r2SCAN+rVV10 gives an inhibitor layer of imidazole (bound by imidazole → C3H3N2* + ½ H2) on bare W(110) (1.48 nm² cell, 0.7 molecules per nm²) a work function Φ of 4.01 eV.

hybrid DFT (HSE06) predicts that F on the P site (F(P)) in zincblende BP has a nearest-neighbour F–B distance, charge state +1 of 1.45 angstrom, an off-center displacement of F (charge state +1) of 0.54 angstrom, a nearest-neighbour F–B distance, charge state 0 of 1.44 angstrom, an off-center displacement of F (charge state 0) of 0.59 angstrom, a nearest-neighbour F–B distance, charge state -1 of 1.42 angstrom and an off-center displacement of F (charge state -1) of 0.61 angstrom.

r2SCAN on HSE06 geometries gives the Sr vacancy (V(Sr)) in tetragonal TiSrO3 (charge -1, spin 1/2, about C1 symmetry) (remark: this charge is never the stable one; some of the distortion may be the host's own) a total spin population on the O atoms of 1.09 electrons, a total spin population on the Sr atoms of -0.01 electrons and a total spin population on the Ti atoms of -0.07 electrons.

rev-vdW-DF2 gives Mo((CH3)3CN)2(N(CH3)2) adsorbed on Si-terminated Mo3Si(110) a Bader charge on the adsorbate (net) of -0.77 e, a work-function difference between the surface with and without the adsorbate, one adsorbate per 2.03 nm² of -0.91 eV and a highest harmonic wavenumber of the adsorbate of 3032 cm^-1.

DFT (r2SCAN) gives wz-ZnO with Mg on 25% of all cation sites, ordered into alternate cation layers along c (stress-free, Zn36Mg12O48 cell) (remark: the same calculation in r2SCAN+rVV10 missed its lab check) an ε∞,⊥ of 3.80 and a high-frequency dielectric constant parallel to the c axis of 3.83.

DFT (r2SCAN) gives an In atom (bonded to 5 O at 2.04 to 2.35 Å) in amorphous indium-zinc oxide (5:1 In:Zn) (defect-free, quenched sample 2) (remark: such values missed their lab check, which had only other elements; a learned potential made the glass) a ¹¹⁵In quadrupole coupling C_Q (eQV_zz/h) of 268 MHz and an electric field gradient asymmetry parameter of 0.26.

DFT (r2SCAN) gives Te-doped 4H-SiC (P6₃mc, 3.0×10²¹ cm⁻³, 6.25% of Si sites substituted) (periodic array of neutral dopants, site beside 4 C (quasi-cubic), at the undoped r2SCAN lattice, site symmetry m, no spin-orbit coupling) (remark: not checked against measurements; its carriers are neither clearly free nor bound) a computed mean energy of the Te p level in the gap (above the valence band edge) of 2.65 eV, a computed bottom of the Te p level in the gap (above the valence band edge) of 1.45 eV, a computed top of the Te p level in the gap (above the valence band edge) of 3.89 eV, an occupancy of the Te p level in the band gap of 56 % and a share on Te of the Te p level in the gap of 35 %.

hybrid DFT (HSE06) predicts that a Na interstitial (Na(i)) in rutile (TiO2) (with the pure elements as reservoirs) (remark: a lower state may be missing; not checked against measurements) has a formation energy (EF = Eg/2) of -0.27 eV, a preferred defect charge q with the electron chemical potential at mid-gap of 1 e, a formation energy E_f of the defect with charge +1 for a Fermi level at the top of the valence band of -1.98 eV and a formation energy E_f of the defect with charge 0 for a Fermi level at the top of the valence band of 1.26 eV.

transition-state theory on optB88-vdW//r2SCAN+rVV10 predicts that the reaction O-H* + HfCp2Cl2 → O-Hf(C5H5)2Cl* + HCl (HfCp2Cl2 = dichlorobis(cyclopentadienyl)hafnium) at a full inhibitor layer of acetic acid (bound by AcOH + OH* → C2H3O2* + H2O; 3.4 per nm²) on amorphous SiO2 with 4.1 OH per 100 Å² of surface (1.45 nm² cell, gas at 10 Pa) (remark: not checked against measurements; a spectator ligand has slipped on or left its metal; an unconfirmed saddle; one patch of a glass that a learned potential made; the slab has a lower form; with estimated vibrations) has a log10 of the site-normalised net rate (s⁻¹) at 150 °C, parallel reactions not considered of -21.5, a log10 of the site-normalised net rate (s⁻¹) at 250 °C, parallel reactions not considered of -18.0 and a log10 of the site-normalised net rate (s⁻¹) at 350 °C, parallel reactions not considered of -15.6.

HSE06 ΔSCF on r2SCAN geometries gives an In atom (neighbours O at 2.13, 2.15, 2.17 and 2.24 Å; H at 1.77 Å; nearest metal In at 3.08 Å; 1.77 Å from the defect) at interstitial H (charge -1; as H on metal; nearest metals In at 1.8 Å, In at 2.5 Å, In at 2.9 Å, Zn at 3.3 Å and Zn at 3.5 Å) in amorphous In-Ga-Zn-O (In:Ga:Zn = 4:1:1) (remark: not checked against measurements; a learned potential made the glass; usually not the lowest form at this charge; includes a lasting rearrangement of the glass; without the cell's charged background, about 0.2 eV higher per unit of positive charge) an In 3d binding energy relative to the average for indium in the defect-free film of -0.26 eV.

r2SCAN+rVV10 gives a free-standing (111) slab of polar orthorhombic (Pca21) HfO2 with 5 cation layers (polar axis c, with 1 × (O replaced by 2 F) on each face per 45 Å² cell) (remark: not checked against measurements) a separation of cation layers 1 and 2 (layer 1 at the face with positive polarization charge) of 2.967 angstrom, a separation of cation layers 2 and 3 (layer 1 at the face with positive polarization charge) of 2.964 angstrom, a separation of cation layers 3 and 4 (layer 1 at the face with positive polarization charge) of 2.972 angstrom and a separation of cation layers 4 and 5 (layer 1 at the face with positive polarization charge) of 2.986 angstrom.

DFT (r2SCAN) predicts that Ge (Fd-3m) (under a constant hydrostatic tension of 2 GPa, in tension along [111], other stresses relaxed, stress and strain counted from the hydrostatic state) has a transverse strain perpendicular to the loading direction and to [1-10] at 1% tensile strain of -0.1 %, a transverse strain perpendicular to the loading direction and to [1-10] at 2.5% tensile strain of -0.2 %, a transverse strain perpendicular to the loading direction and to [1-10] at 5% tensile strain of -0.4 %, a transverse strain perpendicular to the loading direction and to [1-10] at 7.5% tensile strain of -0.5 %, a transverse strain perpendicular to the loading direction and to [1-10] at 10% tensile strain of -0.7 % and a transverse strain perpendicular to the loading direction and to [1-10] at 12.5% tensile strain of -0.7 %.

PW6B95-D3(BJ)//ωB97X-D3(BJ) gives the bimolecular gas-phase addition step BH3 + MoO2Cl2 → MoH(O)(BH2O)Cl2 (remark: not checked against measurements) a ΔrH(298 K) of -85.8 kJ mol⁻¹.

B2GP-PLYP-D3(BJ)//ωB97X-D3(BJ) gives the gas-phase ion-pair formation e⁻ + InH2(iPr) → InH(iPr)⁺ + H⁻ + e⁻ (remark: not checked against measurements) a thermochemical threshold at 0 K of 8.35 eV.

LAK on r2SCAN geometries gives SnO2 (P42/mnm) doped on the Sn site at an atomic ratio Ta/(Ta + Sn) = 3.12% (8.6×10²⁰ cm⁻³) (periodic array of neutral dopants, at the undoped r2SCAN lattice, no spin-orbit coupling) (remark: the same calculation in HSE06 missed its lab check; the Fermi level is uncertain) a height of the Fermi level above the valence band top of 3.311 eV and a shift of the absorption edge to higher energy of 1.283 eV.

ωB97X-D3(BJ) gives the reaction of Al(CH3)2Cl with SiH4 to form Al(SiH3)(CH3)Cl and CH4 in the gas phase an entropy of activation at 298 K with respect to the free reactants (singlet channel, 1 bar standard state) of -135.5 J/(mol K) and a ZPE contribution to ΔH‡ relative to the separated reactants on the singlet surface of 2.1 kJ mol⁻¹.

DFT (r2SCAN) gives zinc blende AlN with Mg on 25% of the cation sites and Si on 25% of the cation sites (stress-free, one quasi-random Al24Mg12Si12N48 cell) (remark: not checked against measurements) an energy difference from the wurtzite phase, E − E_wurtzite of 53.3 meV per formula unit.

ωB97M-V//ωB97X-D3(BJ) gives the reaction CO⁺(g) → C⁺(g) + O(g) (remark: not checked against measurements) a dissociation energy (T = 0 K) of 8.22 eV.

binary-encounter-Bethe (BEB) theory on Hartree-Fock orbitals with an ωB97M-V threshold predicts that gaseous SnCl3(NC4H8) (name: trichloro(pyrrolidino)tin) (remark: not checked against measurements) has a maximum total electron-impact ionization cross section of 23.4 Å² and an energy of the electron-impact ionisation cross-section maximum of 74 eV.

B3LYP-D4/C-PCM with no outer waters predicts that the water-solvated [Ta(SO4)(OH)3(H2O)2] complex (distorted octahedral, singlet, ligand bound by 1 sulfuryl O; ligand, in any protonation state: sulfate) has a bond length from Ta to the ligand's sulfuryl O of 2.008 Å, a d_min(Ta–OH) of 1.891 angstrom, a longest Ta–O(hydroxo) distance of 1.902 angstrom, a minimum Ta–O(H2O) bond distance of 2.209 angstrom and a longest Ta–OH2 bond length of 2.238 angstrom.

DFT (r2SCAN) gives aluminum in place of rhodium at an asymmetric 52.2° Σ75 (3 -4 0)/(2 -11 10) grain boundary in RhAl with the CsCl structure (lowest arrangement found, 3.01 antisite atoms per nm²) (remark: not checked against measurements) an average segregation energy per antisite atom relative to a substitutional site in bulk RhAl (negative if bound) of -2.34 eV.

DFT (r2SCAN) predicts that an H atom (neighbours Zn at 1.64 Å (which has 3 O), Zn at 1.70 Å (4 O); nearest O at 2.65 and 2.77 Å) at interstitial H (charge -1; as H on metal; nearest metals Zn at 1.6 Å, Zn at 1.7 Å, Zn at 2.9 Å, Ga at 3.0 Å and Zn at 3.2 Å) in amorphous gallium-zinc oxide (1:2 Ga:Zn) (remark: such values missed their lab check, which had only other elements; a learned potential made the glass; usually not the lowest form at this charge) has a nuclear quadrupole coupling constant C_Q of ²H of 0.063 MHz and an electric field gradient asymmetry parameter of 0.32.

ωB97M-V/SMD//B3LYP-D4 gives the second transition state in the aqueous cleavage of the Si-Si bond of SiH-Si across the dimer of a nine-atom cage cut from Si(100) and capped with H (a cluster model of silicon) by HF (3 further explicit waters, etchant at 1 mol/L, direct path with no adduct; at this point: H transfer) an IAO charge on the central Si atom of 0.72 e and a q_IAO(leaving Si) of -0.30 e.

RPBE//rev-vdW-DF2 gives the adsorption system SiH3OC(CH3)(CHC(CH3)(O)) on molybdenum (110) (remark: the same calculation in rev-vdW-DF2 missed its lab check; a lower, chelated state may have been missed; some starts fell apart, so it may be short-lived) an energy of adsorption (negative = exothermic) of -2.34 eV and a formation energy ΔEf with respect to gaseous CH4, H2O, SiH4 and H2 of 3.87 eV.